First-principles data

1T-SnSSe, ultrathin sheet, 2-layer stack; HSE06@PBE (remark: doubtful); electron affinity 5.4 eV
ZrAsBr (space group P3m1), ultrathin sheet, number of layers: 1; optB88-vdW (remark: doubtful); electron affinity 3.8 eV
SnHfSr₂O₆ (1 0 0) (space group I4/m), 8.5 Å thick film; revPBE; electron affinity 3.0 eV
SnSiO4 (space group Cmmm), (010) surface, 9.8 Å film; PBEsol+D3; electron affinity 5.8 eV